DFT results

tetragonal AlCu2Ta (No. 123) by SG4 (remark: without LO-TO splitting) => highest optical phonon frequency at Γ 352 cm-1
trigonal Zr3SeTe5 (No. 156) by rVV10 => DOS within ~0.2 eV of EF 0.297 states/eV per atom, modulus of rigidity (Hill average) 19.06 GPa, Young's modulus E in the Hill approximation 47.26 GPa, second-order elastic constant C11 71.82 GPa, second-order elastic constant C12 16.79 GPa, second-order elastic constant C13 14.94 GPa
cubic NiIrSrBaO6 (No. 216) by AM05 => maximum atom-resolved spin moment 1.645 Bohr magnetons
tetragonal Al2Nb2Zr (No. 127) by PBEsol => average volume per atom 18 Å³ per atom